Formula; Symmetry; Functional; Remark; Configurational energy (I-42d ordering taken as zero) [meV/atom]
LiGaSe2; Pmn2_1, No. 31; revPBE; doubtful: it includes the strain energy of another functional's geometry; 76.28